Task: estimate the PBEsol on r2SCAN+rVV10 geometries result for a shorted parallel-plate capacitor made of (0001)-oriented WZ Al0.67Sc0.33N and (111)-oriented, titanium-terminated TiN electrodes (8 cation planes thick, ordered alloy with zigzag chains of the rarer cation, rock-salt TiN strained to fit the film, abrupt single-domain model, with Al in place of all the outermost cations at its top interface, polarized toward the top interface) (remark: the same calculation in HSE06 missed its lab check; the electrode is strained by up to 5.6%).
Answer: Φn (P pointing away from the interface) 0.42 eV, electron barrier height for polarization directed toward the interface 1.39 eV, p-type Schottky barrier with polarisation pointing away from the interface 2.42 eV and p-type SBH (polarization into the interface) 1.45 eV

Task: estimate the r2SCAN+rVV10 result for a bilayer of MoSiGeN4 (N-Si-N-Mo-N-Ge-N from the bottom) sliding from AbBcBbA BcCaCcB to AbBcBbA CaAbAaC stacking (stacking listed bottom to top, anions in uppercase) (remark: not checked against measurements).
Answer: unsigned potential step across a free-standing MoSiGeN4 layer on this lattice 0.527 V, change in the potential step ΔV = V(vacuum above) − V(vacuum below) -241.7 mV, switchable P_2D (half the absolute change in vertical dipole per area) 1.070 pC/m, interlayer binding energy (in AbBcBbA CaAbAaC stacking) 27.11 meV/Å², sliding barrier (out of AbBcBbA CaAbAaC stacking) 17.25 meV per unit cell and sliding barrier per area (out of AbBcBbA CaAbAaC stacking) 2.300 meV/Å²

Q: What does HSE06 on r2SCAN geometries give for an Rh atom inserted into amorphous Ta2O5 (q = +3, midgap Fermi level, mean over the most stable site in each supercell) (remark: not checked against measurements; a learned potential made the glass)?
A: The solution energy referenced to the isolated Rh atom is -3.95 eV.

Task: estimate the HSE06 on r2SCAN geometries result for an O atom (bonded to 2 In and 2 Zn at 1.99 to 2.26 Å) in amorphous indium-zinc oxide (2:1 In:Zn) (quenched structure 3, no defects) (remark: such values missed their lab check; a learned potential made the glass).
Answer: electric quadrupole coupling constant C_Q of the O-17 nucleus 1.52 MHz

Task: estimate the r2SCAN+rVV10 result for the band of the Ge-Si stretch of Si bonded to three C and Ge (one mode per cell) at the reacting site after the step Ge-H* + SiMe3(NMe2) → Ge-SiMe3* + HNMe2 on Ge(100)-(2×1), with one H on each dimer atom (1.3 nm² cell) (remark: the product may have lower forms).
Answer: ν̃_harm 344 cm^-1 and harmonic frequency with H replaced by D 323 cm^-1

Task: estimate the LAK on r2SCAN geometries result for a Zn atom (bonded to 4 O; 3.23 Å from the defect) at an O vacancy (charge +2; the missing O was bonded to 1 In and 2 Zn; nearest metals Zn at 2.0 Å, Zn at 2.1 Å, In at 2.3 Å, Zn at 3.2 Å and In at 3.6 Å) in amorphous indium-zinc oxide (5:1 In:Zn) (remark: such values missed their lab check; a learned potential made the glass).
Answer: C_Q(⁶⁷Zn) 13.5 MHz

Q: What does rev-vdW-DF2 give for an ordered monolayer of the alcohol C4H10O (R-OH → RO* + ½ H2, R = butyl) on pristine Ir(111) (coverage 3.93 molecules nm⁻², 1 per surface cell) (remark: not checked against measurements)?
A: The WF of the uncoated surface is 5.78 eV.

Q: What does r2SCAN+rVV10 give for a loss peak (mostly the scissor of NH2 bonded to Si) in the infrared difference spectrum (after less before, reacting groups only, field normal to the surface, 20 cm-1 line width) of the step N-H* + Ru(EtCp)(dmpd) → N-Ru(EtCp)* + Hdmpd (dmpd = 2,4-dimethylpentadienyl) on β-Si3N4(0001) surface terminated with 6.0 NH2 and 6.0 NH per nm² (slab model with a cell area of 1.5 nm²) (remark: not checked against measurements; the product may have lower forms)?
A: The integrated IR intensity of a single line as high as the loss peak, per cell is 92 km/mol.

Q: What does rev-vdW-DF2 give for an ordered monolayer of the aminosilane C22H49NSi (O-H* + R-SiMe2(NMe2) → O-SiMe2R* + HNMe2, R = octadecyl) on hydroxylated wurtzite ZnO(0001), with 5.6 bridging OH per nm² (coverage 2.22 molecules nm⁻², 2 per surface cell) (remark: this kind of calculation missed its lab check; the polar slab has an unscreened field)?
A: The monolayer thickness (top atom of the uncoated surface to top atom of the molecules, excluding H) is 12.2 angstrom.

Q: What does DD-RSH-CAM give for interstitial Au (Au_i) in ferroelectric LN (remark: the guest may have taken a host atom's site; this charge state isn't settled)?
A: The d_min(Au–O), q = +5 is 1.95 angstrom, the d_min(Au–O), q = +3 is 1.99 angstrom and the d_min(Au–O), q = +1 is 2.18 angstrom.

Q: What does CCSD(T)//ωB97X-D3(BJ) give for the gas-phase ligand exchange Ti(CH3)2CpCl + Al(CH3)3 → Ti(CH3)3Cp + Al(CH3)2Cl (remark: not checked against measurements)?
A: The H(products) − H(reactants) at 298 K is 34.6 kJ/mol.

Task: estimate the r2SCAN+rVV10 result for the reaction O-Ti(NEtMe)3* + H2O → O-Ti(NEtMe)2(OH)* + HNEtMe (co-reactant's ligand exchange; following O-H* + Ti(NEtMe)4 → O-Ti(NEtMe)3* + HNEtMe; the grafted Ti is bonded to one O of the surface) on hydroxylated anatase-phase TiO2 (001), terminal OH site density 4.7 per nm² (1.28 nm² simulation cell) (remark: the starting surface has a lower form).
Answer: zero-point correction to E_ads before reaction 0.13 eV and zero-point energy correction to the reaction energy from the separated reactants to the separated products 0.10 eV